DFT results

rhombohedral Na2AgTlBr6 in R3
functional: r²SCAN
highest phonon frequency at q = 0 for the cell used in the calculation: 158.4 cm^-1

Al$_{2}$ZrO$_{5}$ in Cmcm
functional: GGA-PBEsol
highest phonon frequency at q = 0 for the cell used in the calculation: 837.4 cm^-1

Co2CuAl2 in Cm
functional: EAM (force field)
remark: doubtful: it relaxed to a cell whose proportions differ from the given one's by over 8%
highest phonon frequency at q = 0 for the cell used in the calculation: 368.0 cm^-1

Ba2TeS in P4/mmm
functional: GGA-PBEsol
highest phonon frequency at q = 0 for the cell used in the calculation: 135.1 cm^-1
excess enthalpy over a mechanical mixture of Fm$\bar{3}$m BaTe and Fm$\bar{3}$m BaS: 89.55 meV per atom

Sc$_{2}$CoGa in P4/mmm
functional: r²SCAN
remark: doubtful
highest phonon frequency at q = 0 for the cell used in the calculation: 265.7 cm^-1

Ca$_{3}$HfZr$_{2}$N$_{6}$ in C2/m
functional: HSE
highest phonon frequency at q = 0 for the cell used in the calculation: 628.9 cm^-1
excess enthalpy over a mechanical mixture of R$\bar{3}$m CaHfN$_{2}$ and R$\bar{3}$m CaZrN$_{2}$: 0.509 meV per atom

FrAuS in Cmcm
functional: r²SCAN
highest phonon frequency at q = 0 for the cell used in the calculation: 336.4 cm^-1

BaPb2SrO4 in Cmmm
functional: r²SCAN
highest phonon frequency at q = 0 for the cell used in the calculation: 412.7 cm^-1

Cs$_{2}$NiF$_{5}$ in P4/mmm, under uniaxial strain of -2.4% in the [001] direction
functional: PET-OMat-S (machine-learned potential)
highest phonon frequency at q = 0 for the cell used in the calculation: 540.9 cm^-1

CoPtSi4 in P4/mmm
functional: r²SCAN
highest phonon frequency at q = 0 for the cell used in the calculation: 449.6 cm^-1

AgInSnSe$_{4}$ in I$\bar{4}$
functional: HSE
highest phonon frequency at q = 0 for the cell used in the calculation: 237.9 cm^-1

La$_{4}$SnPb$_{3}$O$_{4}$ in I4mm
functional: GGA-PBEsol
highest phonon frequency at q = 0 for the cell used in the calculation: 497.1 cm^-1
excess enthalpy over a mechanical mixture of P4/nmm LaSnO and P4/nmm LaPbO: 1.730 meV per atom

Rb$_{2}$LuGaBr$_{5}$Cl in P1
functional: r²SCAN
highest phonon frequency at q = 0 for the cell used in the calculation: 237.4 cm^-1

AgGaTeS in I212121
functional: GGA-PBEsol
highest phonon frequency at q = 0 for the cell used in the calculation: 313.4 cm^-1
excess enthalpy over a mechanical mixture of I$\bar{4}$2d AgGaS$_{2}$ and I$\bar{4}$2d AgGaTe$_{2}$: 37.81 meV per atom

Ca2PtAu5Al4 in Cmmm
functional: r²SCAN
highest phonon frequency at q = 0 for the cell used in the calculation: 356.1 cm^-1

LaYMo$_{2}$N$_{6}$ in Pm
functional: GGA-PBEsol
highest phonon frequency at q = 0 for the cell used in the calculation: 930.0 cm^-1